Simulation summary

crystal, case, method, remark, initial-state contribution to the Si 2p core-level shift relative to the mean line position inside defect-free Si0.75Ge0.25 [eV], core-hole relaxation part of the Si 2p chemical shift with respect to the mean line inside the defect-free Si0.75Ge0.25 [eV]
Si0.75Ge0.25(001) channel strained to Si with HfO2/SiO2 as gate dielectric, Si atom (bonded to 3 Si at 2.31 to 2.33 Å and 1 Ge at 2.37 Å; 4.0 Å from the defect's centre; 6.0 Å into the Si0.75Ge0.25 from the Si0.75Ge0.25/SiO2 interface at the channel's upper face) at C on Si's site with added H (charge 0; spin moment 1 μB; 3.1 Å into the Si0.75Ge0.25 from the Si0.75Ge0.25/SiO2 interface at the channel's upper face) in a stack, PBEsol ΔSCF on HSE06 geometries, atoms' shifts narrowly missed their lab check; one small model of the interface; the alloy is an ordered stand-in; the frozen core made Si's shifts 12% too large in test molecules, -0.15, -0.01